DFT results

| formula | symmetry | case | functional | result |
|---|---|---|---|---|
| Mg2Pt9Sb | P4/mmm | neutral Mg vacancy, 24-atom cell | hybrid DFT (HSE06) | mean density of states in a window of roughly ±0.4 eV centred on E$_F$ 0.523 states/eV per atom |
| Ag2MnGeTe4 | I-42m | - | DFT (r2SCAN) | mean density of states in a window of roughly ±0.4 eV centred on E$_F$ 0.136 states/eV per atom; degree of spin polarisation around E$_F$ 4.02 %; largest local spin magnetic moment μ$_{spin}$ 4.510 Bohr magnetons |